WC run on YZrCo6B4 [P6/mmm, hexagonal] finished: N(E) within ~0.4 eV of EF = 0.554 states/eV per atom
DFT-PBEsol run on Mg2SiO4 [Fd-3m, cubic], aluminum-for-silicon substitution (AlSi), 1 out of 4 finished: net magnetic moment of the simulation cell (spin only) = 0.999 Bohr magnetons, largest atomic spin magnetic moment = 0.120 Bohr magnetons
DFT-PBEsol run on Rb2Hf2O5 [P4/mmm, tetragonal], neutral hafnium vacancy defect (VHf), 36 atoms per supercell (remark: doubtful: the moment doesn't fit the electron count, so bands are partly filled on this k-mesh) finished: net magnetic moment of the simulation cell (spin only) = 3.778 Bohr magnetons, largest atomic spin magnetic moment = 0.460 Bohr magnetons
MACE-MPA-0+D3(BJ) (machine-learned potential) run on Sr4SiIBr3 [P-43m, cubic], neutral bromine vacancy defect (VBr), 36-atom cell, chemical potentials of the pure elements finished: energy of formation = 3.9 eV
PET-OMat-S (machine-learned potential) run on CsGeBr2Cl [Cm] finished: mean atomic volume = 37 Å³/atom
rVV10 run on HfSSe [P3m1], sheet, 2 layers finished: ionization energy = 5.8 eV
PBE+D3(BJ) run on PdTa2S5Se [Cm], sheet, 1 layer finished: average nearest-neighbor distance = 2.421 Å, z_max − z_min of the atomic positions = 3.633 Å, lattice constant a = 3.259 Å, cell length b = 18.25 Å
DFT-PBEsol run on LiGdSe2 [R-3m, rhombohedral] finished: lattice constant a = 4.056 Å, unit-cell edge length c = 19.11 Å
DFT (LDA) run on Mg4AlSb (11-20) surface [R-3m, rhombohedral], 9.4 Å thick (remark: doubtful) finished: N(E) within ~0.2 eV of EF = 0.136 states/eV per atom
MACE-MPA-0 (machine-learned potential) run on MgZnO2 [P3m1, trigonal], neutral zinc vacancy defect (VZn), 36-atom cell, chemical potentials of the pure elements finished: energy of formation = 4.1 eV
DFT (r2SCAN) run on Y4Hf2TiSnO14 [C2/m, monoclinic] finished: mean atomic volume = 13 Å³/atom
MACE-MPA-0 (machine-learned potential) run on ScMnAu4 [C2/m] finished: ΔHf = -0.5 eV per atom